First-principles data

When Bi4 cluster adsorbed on the bare theta-TaN(0001) surface with Ta termination (lowest form found, unreacted with the surface) is calculated with r²SCAN+rVV10 (remark: this method missed its lab check; a larger cell may hold a lower, longer shape; the program warned about an electronic state; the slab's magnetism may be an artefact), the energy released per atom when isolated adatoms aggregate into the cluster (positive if exothermic) is -0.09 eV, the single-atom removal energy, referenced to an isolated adatom on the surface is -0.19 eV, the mean adsorption energy per atom relative to free atoms (positive = exothermic) is 4.59 eV and the binding energy relative to separate adsorbed clusters of 2 and 2 atoms (positive if bound) is 0.27 eV.
We ran DFT-r2SCAN on a free-standing 1.23 nm thick (100) film of Ag (space group Fm-3m) (6 atomic layers, 300 K, current along [001]) (remark: not checked against measurements) and found that its ballistic electrical conductance per unit transverse length is 12.7 G₀/nm, its ballistic conductance per unit area is 0.797 ×10¹⁵ S/m², its conductance per unit cross section relative to bulk in the ballistic limit is 0.930 and its electrical conductivity normalized to the bulk value for the same constant relaxation time is 0.893.
When the gas-phase dissociative ionization e⁻ + SiMe(SiH3) → Si(SiH3)⁺ + CH3 + 2 e⁻ is calculated with B2GP-PLYP-D3(BJ)//ωB97X-D3(BJ) (remark: not checked against measurements), the 0 K thermochemical threshold energy is 10.57 eV.
When the splitting of a free AuBr2 molecule into neutral AuBr and Br fragments is calculated with ωB97M-V//ωB97X-D3(BJ) (remark: not checked against measurements), the dissociation energy at 0 K is 1.93 eV.
When the Ruddlesden-Popper form of Sr3Ti2O7 ((001) film at +3% biaxial strain, space group Cmc21, the ideal Ruddlesden-Popper cell's axes a ≤ b) is calculated with DFT (LDA) (remark: not checked against measurements), the a is 3.965 Å, the lattice parameter b is 3.965 Å, the length of lattice vector c is 19.591 Å, the cell volume per formula unit is 154.01 Å³ and the mean interoctahedral B–X–B bond angle is 171.6 °.
We ran DFT-r2SCAN on AlRu (space group Pm-3m) (in tension along [110], other stresses relaxed) (remark: run without spin, though a magnetic state lies lower at the highest stress) and found that its bond distance r_Ru–Al (bond with the largest elongation, ε_tensile = 0%) is 2.582 Å, its bond distance r_Ru–Al (bond with the largest elongation, ε_tensile = 1%) is 2.595 Å, its bond distance r_Ru–Al (bond with the largest elongation, ε_tensile = 2.5%) is 2.617 Å, its bond distance r_Ru–Al (bond with the largest elongation, ε_tensile = 5%) is 2.654 Å, its bond distance r_Ru–Al (bond with the largest elongation, ε_tensile = 7.5%) is 2.693 Å and its bond distance r_Ru–Al (bond with the largest elongation, ε_tensile = 10%) is 2.734 Å.
When a C atom (in C7H20NSi, which has no bond to the surface; bonded to 3 H and Si; one of 3 alike) of reacted SiMe3(NEt2) (turned into C7H20NSi (with H from the slab, with no bond to the surface)) on amorphous SiO2 surface at a coverage of 4.1 OH per nm² (coverage 0.69 per nm²) is calculated with r²SCAN+rVV10 (remark: one small patch, and a learned potential made the glass; the surface is metastable, as it has a lower form; other products may be lower), the C-H bond distance is 1.09 Å, the C-Si bond distance is 1.85 Å and the height relative to the topmost heavy atom of the surface before adsorption is 0.2 Å.
When the (221) twin boundary in monoclinic HfO2 is calculated with DFT-HSE06 (remark: not checked against measurements), the separation energy is 1.55 J/m².
We ran PBEsol ΔSCF on r²SCAN+rVV10 geometries on a C atom (bonded to 3 H and C; one of 2 alike) of intact adsorbed AlMe2(OiPr) on bare, unpassivated (110) NiAl (coverage 1.08 per nm²) (remark: its lab check passed, but had no case like this) and found that its C 1s binding energy (referenced to the Fermi level, calibrated to one measured line) is 284.56 eV.
We ran rev-vdW-DF2 on cyclo[CH2CH2CHCHCH]/MoSi2(10-11) (hexagonal, Si termination) (remark: this method missed its lab check) and found that its energy of formation from CH4(g) and H2(g) is 4.26 eV.
We ran transition-state theory on RPBE with PBEsol's prefactor on a lone Ru adatom at a B step of Ru(0001) whose edge carries Mg in every third site, the step having a triangular microfacet (remark: the same calculation in r2SCAN+rVV10 missed its lab check on barriers; the adatom is metastable, as it's lower once it enters or rearranges the surface; functionals disagree on its spin; the added element's arrangement is assumed) and found that its rate constant k(25 °C) per path for hops along the step's lower edge is 1.5e-07 s⁻¹, its rate constant k(100 °C) per path for hops along the step's lower edge is 0.0010 s⁻¹, its rate constant k(250 °C) per path for hops along the step's lower edge is 25 s⁻¹ and its rate constant k(400 °C) per path for hops along the step's lower edge is 6500 s⁻¹.
When t-HfO2:Ba (P42/nmc) with 3.12% Ba on the cation sublattice and 1.56% charge-compensating V_O on the O sublattice (clamped to the polar phase's (001) plane at -2% biaxial strain, in its own lowest orientation, one quasi-random Hf31BaO63 cell) is calculated with DFT-r2SCAN (remark: the same calculation in r2SCAN+rVV10 missed its lab check; the tetragonal cell is distorted, and is tetragonal only on average), the relative energy with respect to the ferroelectric Pca2_1 film is 61.1 meV per formula unit.
We ran r²SCAN ΔSCF on r²SCAN+rVV10 geometries on a C atom (bonded to 4 F) of gaseous carbon tetrafluoride (CF4) (isolated molecule) and found that its C 1s BE (vs. E_vac, one-point calibration to experiment) is 301.72 eV, its C 1s CLS relative to C coordinated to 4 H in an isolated CH4 molecule is 10.88 eV, its initial-state component of the C 1s binding energy shift with respect to C coordinated by 4 H atoms in gaseous CH4 is 10.13 eV and its C 1s core-level shift minus its initial-state part, relative to C bonded to 4 H in gas-phase CH4 is 0.75 eV.
We ran r²SCAN-D4//PBE0-D3(BJ) on the gas-phase reaction NCCHO → HCN + CO (remark: the same calculation in ωB97M-V missed its lab check on main-group barriers) and found that its one-step enthalpy of activation, 298 K is 258.9 kJ/mol.
When the reaction Al(CH3)3(g) → Al(CH3)2* + CH3* (dissociative adsorption) at two bonded surface atoms (bare Ge and bare Ge) on H/Ge(110) surface, H-covered everywhere but the reaction site (1.36 nm² cell) is calculated with HSE06-D3(BJ)//r²SCAN+rVV10 (remark: r2SCAN+rVV10 missed its lab check on barriers; the saddle may be that of another motion), the energy barrier measured from the adsorbed state is 0.05 eV, the ΔETS with reactants at infinite separation as reference is -0.78 eV, the activation energy for the back reaction is 1.33 eV and the max(Ej − Ei) over all states i and later states j of the reaction path is 0.05 eV.
When Al(N(CH3)2)3Cl* → Al(N(CH3)2)2Cl* + N(CH3)2* on the Al/Ir-terminated IrAl(110) surface is calculated with r²SCAN+rVV10//rev-vdW-DF2 (remark: the same calculation in rev-vdW-DF2 missed its lab check; DFT didn't follow the whole path), the activation energy (Ea) relative to the adsorbed reactant state is 0.73 eV.
When the etch reaction PbF2(s) + CH4(g) → PbF(CH3)(g) + HF(g) of bulk solid PbF2 (space group Fm-3m) is calculated with HSE06-D3(BJ)//r²SCAN+rVV10 (remark: only r2SCAN+rVV10 has a lab check's verdict), the overall reaction energy, normalized per atom removed is 3.91 eV.
We ran rev-vdW-DF2//r²SCAN+rVV10 on the reaction [CH3O3S]* + Hf(NMe2)4 → NMe2* + [CH3O3S]Hf(NMe2)3 (Hf(NMe2)4 = tetrakis(dimethylamido)hafnium) at a full inhibitor layer of methanesulfonic acid (bound by MeSO3H + NH2* → CH3SO3* + NH3; 3.4 per nm²), less one molecule per cell, on a-Si3N4 with an areal density of 4.3 per nm² for NH2 and 4.3 per nm² for NH (1.16 nm² cell) (remark: not checked against measurements; an unconfirmed saddle; its edge-sharing tetrahedra may be unusually reactive; one patch of a glass that a learned potential made; the slab has a lower form) and found that its ΔE‡ relative to the separated reactants is 0.95 eV and its reaction barrier from the adsorbed state is 1.79 eV.
When AlZr (space group Cmcm) (0.2 at.% excess Al) is calculated with RPBE + transition-state theory with r²SCAN vibrations (remark: the same calculation in r2SCAN missed its lab check on diffusion in compounds; a lower path may exist), the Arrhenius activation energy of the b-axis mass-transport diffusion coefficient of complete formula units (not a tracer coefficient) at 300 °C is 3.66 eV, the base-10 logarithm of the formula-unit diffusion coefficient for net, non-tracer transport along [010], in cm²/s, at 100 °C is -52.7, the base-10 logarithm of the formula-unit diffusion coefficient for net, non-tracer transport along [010], in cm²/s, at 300 °C is -35.5 and the base-10 logarithm of the formula-unit diffusion coefficient for net, non-tracer transport along [010], in cm²/s, at 400 °C is -30.7.
When an O atom (bonded to 3 In; 3.96 Å from the defect) at an O vacancy holding two H (charge 0; as two H on metals; the missing O was bonded to 4 In; nearest metals In at 2.1 Å, In at 2.4 Å, In at 2.7 Å, In at 2.8 Å and In at 3.5 Å) in am-In2O3 is calculated with DFT-r2SCAN (remark: such values missed their lab check; a learned potential made the glass; includes a lasting rearrangement of the glass), the ¹⁷O quadrupole coupling constant (C_Q) is 4.76 MHz and the η (EFG) is 0.64.
We ran DFT-r2SCAN on a Ga atom (bonded to 4 O; to 5 O without the defect; 3.48 Å from the defect) at an O vacancy (charge +2; the missing O was bonded to 1 In, 1 Ga and 1 Zn; nearest metals Ga at 2.1 Å, Zn at 2.1 Å, In at 2.5 Å, Ga at 3.0 Å and Zn at 3.4 Å) in am-InGaZnO4 (remark: not checked against measurements; a learned potential made the glass; without the cell's charged background, about 0.2 eV higher per unit of positive charge; with the core hole its sign may differ) and found that its Ga 1s BE shift (initial state only) vs. mean Ga BE of the defect-free film is 0.48 eV and its Ga 1s BE shift (initial state only, same atom, defective minus pristine) is 0.08 eV.
When an Os atom (bonded to 4 O) of gaseous osmium tetroxide (OsO4) (isolated molecule) is calculated with r²SCAN ΔSCF on r²SCAN+rVV10 geometries (remark: its lab check passed, but lacked some of these elements; functionals disagree widely; less sure for a transition metal in a compound), the core-level Os 4f7/2 binding-energy shift (relative to Os bonded to 10 C in gaseous OsCp2) is 9.17 eV, the initial-state part of the Os 4f7/2 shift (relative to Os bonded to 10 C in gaseous OsCp2) is 7.85 eV and the final-state (screening) part of the Os 4f7/2 shift (relative to Os bonded to 10 C in gaseous OsCp2) is 1.32 eV.
We ran r²SCAN+rVV10//rev-vdW-DF2 on Ta(CH3)Cl_ads → Ta(CH3)_ads + Cl_ads on silicon-terminated TaSi2(10-12) (remark: the same calculation in rev-vdW-DF2 missed its lab check) and found that its activation energy (Ea) relative to the adsorbed reactant state is 0.84 eV.
We ran ωB97M(2)//PBE0-D3(BJ) on the gas-phase reaction HfCp(NMe2)3 + HF → HfF(NMe2)3 + CpH (remark: not checked against measurements; the barrier from the reactants' complex may be much higher) and found that its one-step enthalpic barrier at 298 K, measured from the isolated reactants is 42.5 kJ/mol.